Calculated properties

r2SCAN+rVV10 gives GaMe3 adsorbed on bare WC(0001), ending in W (molecular adsorption, coverage 1.14 nm⁻²) (remark: at best metastable, as a reacted form is lower in r2SCAN+rVV10) a shortest bond from adsorbate Ga to surface W of 2.71 Å, a shortest bond from adsorbate C to surface W of 2.64 Å, a shortest bond from adsorbate H to surface W of 2.21 Å, a largest change in Ga-C bond length on adsorption of 0.050 Å and a largest change in C-H bond length on adsorption of 0.024 Å.